* Ru(0001)-p(2×2)-O (θ = 1/4, hcp sites), surface Ru atom (bonded to 9 Ru, and to Cl of the adsorbate; 1.2 Å below the adsorbate-free surface's top heavy atom; one of 3 alike) beside reacted Si(nPr)Cl3 (split into C3H7ClSi (on O and Ru) and 2 × Cl (on Ru)), coverage 0.99 per nm²: r2SCAN on r2SCAN+rVV10 geometries (remark: other products may be lower) Bader charge of Ru (ground state) 0.12 e, Bader charge of Ru (with the core hole, counting its charge) -0.17 e, range of the initial-state Ru 3d5/2 shifts over the like atoms (highest less lowest) 0.15 eV
* clean RuAl(110), surface Ru atom (bonded to 6 Al and 4 Ru, and to Cl of the adsorbate; level with the adsorbate-free surface's top heavy atom; one of 3 alike) beside reacted MoOCl4 (split into Cl3MoO (on Al and Ru) and Cl (on Al and Ru)), coverage 1.00 per nm²: r2SCAN on r2SCAN+rVV10 geometries (remark: other products may be lower) Bader charge of Ru (ground state) -1.55 e, Bader charge of Ru (with the core hole, counting its charge) -1.42 e, range of the initial-state Ru 3d5/2 shifts over the like atoms (highest less lowest) 0.07 eV
* W2C in P-31m, Ru migration by the interstitial mechanism: r2SCAN Bader charge of Ru (in the lowest state) -0.39 e, magnetic moment of Ru (in the lowest state) 0.0 μB, relaxation volume (in the lowest state) 13.9 Å³, shortest Ru-C distance (in the lowest state) 2.15 Å, shortest Ru-W distance (in the lowest state) 2.47 Å
* Mo2N in I41/amd, No. 141, Ru diffusing by the vacancy mechanism, on Mo's site, paired with a vacancy of Mo: r2SCAN Bader charge of Ru (at the transition state) 0.04 e, magnetic moment of Ru (at the transition state) 0.01 μB, relaxation volume (at the transition state) -6.7 Å³, shortest Ru-N distance (at the transition state) 2.12 Å, shortest Ru-Mo distance (at the transition state) 2.68 Å
* Os in P63/mmc, Ru migration by the vacancy mechanism, on Os's site, paired with a vacancy of Os: r2SCAN Bader charge of Ru (in the lowest state) 0.10 e, magnetic moment of Ru (in the lowest state) 0.0 μB, relaxation volume (in the lowest state) -4.7 Å³, shortest Ru-Os distance (in the lowest state) 2.66 Å
* an extra Ru atom in amorphous AlN, charge 0, mean over cells' lowest sites: r2SCAN (remark: a learned potential made the glass) Bader charge of Ru -0.57 e, net spin moment 1.3 μB
* Ta in Im-3m, interstitial Ru: r2SCAN Bader charge of Ru -1.63 e, magnetic moment of Ru 0.0 μB, relaxation volume 22.3 Å³, shortest Ru-Ta distance 2.32 Å
* TaC in Fm-3m, No. 225, interstitial Ru atom (Ru_i): r2SCAN Bader charge of Ru -0.05 e, magnetic moment of Ru 0.0 μB, relaxation volume 24.4 Å³, shortest Ru-C distance 1.99 Å, shortest Ru-Ta distance 2.20 Å
* 4H-SiC, interstitial Ru atom (Ru_i), 4H polytype, charge -2, atom: Ru with 4 C at 2.09 to 2.11 Å and 6 Si at 2.26 to 2.28 Å, part of the defect: r2SCAN Bader charge of Ru (ground state) -1.21 e
* WC in P-6m2, Ru migration by the interstitial mechanism: r2SCAN Bader charge of Ru (in the lowest state) -0.38 e, magnetic moment of Ru (in the lowest state) 0.0 μB, relaxation volume (in the lowest state) 22.1 Å³, shortest Ru-C distance (in the lowest state) 1.84 Å, shortest Ru-W distance (in the lowest state) 2.32 Å
* Co in P63/mmc, No. 194, brittle cleavage along a (0001) sheet of Ru solutes occupying Co lattice sites, 4.78 Ru per nm² or 1 per 4 primitive cells of the plane, neutral cell, cut between atomic planes 1.98 Å apart, with Ru in the crystal before cleaving: PBEsol Bader charge of Ru -0.21 e, shortest Ru-Co distance 2.457 Å, magnetic moment of Ru 0.10 μB, expansion normal to the sheet 0.05 Å
* TiSi2 in Fddd, No. 70, Ru_i migration, axes a < b < c: r2SCAN Bader charge of Ru (in the lowest state) -2.10 e, magnetic moment of Ru (in the lowest state) 0.0 μB, relaxation volume (in the lowest state) 25.5 Å³, shortest Ru-Si distance (in the lowest state) 2.20 Å, shortest Ru-Ti distance (in the lowest state) 2.55 Å
* additional ruthenium atom in the amorphous Si4O5N2 matrix, charge +1, mean over cells' lowest sites: r2SCAN (remark: a learned potential made the glass) Bader charge of Ru 0.61 e, net spin moment 3 μB
* uncovered (111) face of copper, Ru atom (bonded to 4 O, and to Cu of the surface) of intact adsorbed RuO4, coverage 1.14 per nm²: r2SCAN on r2SCAN+rVV10 geometries Bader charge of Ru (ground state) 1.68 e, Bader charge of Ru (with the core hole, counting its charge) 1.27 e, adsorbate's gain of Bader electrons with the core hole (which overstates the charge transfer) 1.05
* H/Si(111) (1 ML, one H on each top Si), Ru atom (bonded to 4 O) of intact adsorbed RuO4, coverage 0.87 per nm²: r2SCAN on r2SCAN+rVV10 geometries (remark: at best metastable, as a reacted form is lower; a bond of the surface opens) Bader charge of Ru (ground state) 1.87 e
* additional ruthenium atom in the amorphous In2O3 matrix, charge +4, mean over cells' lowest sites: r2SCAN (remark: a learned potential made the glass; charge or spin leaves the guest in some cells; an electronic state is unsure) Bader charge of Ru 1.93 e, net spin moment 2 μB